Simulation summary

LaZnSbO [P4/nmm] was studied in r2SCAN, where its bulk modulus equals 66 GPa.